We ran r2SCAN+D3(BJ) on a neutral Cl vacancy (site 2 of 3) in ordered RuCl2.5I0.5 in Amm2, no. 38 (32-site supercell) and found that its mean outward shift of the defect site's first shell of neighbours is 0.080 Å and its largest shift of a host atom is 0.135 Å.

We ran r2SCAN on neutral Mn on the Sn site (8-fold site) in Mn2Pd7Sn3 in I4/mmm, no. 139 (24-site supercell) and found that its mean outward shift of the defect site's first shell of neighbours is -0.038 Å and its largest shift of a host atom is 0.060 Å.

When a neutral Pt vacancy (site 1 of 2) in TiSnPt2S8 in P3m1, no. 156 (36-site supercell) is calculated with r2SCAN+rVV10, the mean outward shift of the defect site's first shell of neighbours is 0.040 Å and the largest shift of a host atom is 0.287 Å.

We ran r2SCAN on neutral Fe on the Pt site (site 1 of 2) in Fe2Pt3 in Fdd2, no. 43 (30-site supercell) and found that its mean outward shift of the defect site's first shell of neighbours is -0.040 Å and its largest shift of a host atom is 0.063 Å.